Computed values

- TaCsS3 in #36: r²SCAN+rVV10, under hydrostatic pressure bulk modulus under hydrostatic pressure 18 GPa
- CaCu2S2 in P-3m1: r²SCAN, under hydrostatic pressure bulk modulus under hydrostatic pressure 84 GPa
- SbC2F3 in #6: r²SCAN+rVV10, under hydrostatic pressure bulk modulus under hydrostatic pressure 27 GPa
- AgI (silver monoiodide) in #225: r²SCAN+rVV10, under hydrostatic pressure bulk modulus under hydrostatic pressure 43 GPa
- ThCeO4 in #129: r²SCAN, under hydrostatic pressure bulk modulus under hydrostatic pressure 194 GPa
- MoIr2O6 in #149: r²SCAN, under hydrostatic pressure bulk modulus under hydrostatic pressure 271 GPa
- AlPbCsTe3 in #63: r²SCAN, under hydrostatic pressure bulk modulus under hydrostatic pressure 15 GPa
- Cs2TiS3 in Cmcm: r²SCAN+rVV10, under hydrostatic pressure bulk modulus under hydrostatic pressure 29 GPa
- SrPbTe2 in R-3m: r²SCAN, under hydrostatic pressure bulk modulus under hydrostatic pressure 38 GPa
- NiCoMg in #74: r²SCAN, under hydrostatic pressure bulk modulus under hydrostatic pressure 127 GPa
- RbScS2 in R-3m: r²SCAN+rVV10, under hydrostatic pressure bulk modulus under hydrostatic pressure 54 GPa
- ScRb2SbSe4 in #10: r²SCAN+rVV10, under hydrostatic pressure bulk modulus under hydrostatic pressure 42 GPa
- Mg2H(BH4)3 in R32: r²SCAN, under hydrostatic pressure bulk modulus under hydrostatic pressure 9 GPa
- Cu2Sb-type MnAlGe in P4/nmm: r²SCAN, under hydrostatic pressure bulk modulus under hydrostatic pressure 109 GPa
- CsZnBr3 in Pm-3m: r²SCAN+rVV10, under hydrostatic pressure bulk modulus under hydrostatic pressure 36 GPa
- EuSO4 (europous sulfate) in #88: r²SCAN+rVV10, under hydrostatic pressure bulk modulus under hydrostatic pressure 92 GPa
- RhK3F6 in #225: r²SCAN, under hydrostatic pressure bulk modulus under hydrostatic pressure 43 GPa
- VNaTeO6 in #143: r²SCAN, under hydrostatic pressure bulk modulus under hydrostatic pressure 45 GPa
- Ba4NBr4F in #23: r²SCAN, under hydrostatic pressure bulk modulus under hydrostatic pressure 25 GPa
- RbCu3O2 in C2/c: r²SCAN, under hydrostatic pressure bulk modulus under hydrostatic pressure 13 GPa
- ordered Mg0.25Zn0.75Se in #215: r²SCAN, under hydrostatic pressure bulk modulus under hydrostatic pressure 61 GPa
- BaPbC2O6 in #6: r²SCAN+rVV10, under hydrostatic pressure bulk modulus under hydrostatic pressure 40 GPa
- Mg(SO3F)2·2H2O in #2: r²SCAN+rVV10, under hydrostatic pressure bulk modulus under hydrostatic pressure 15 GPa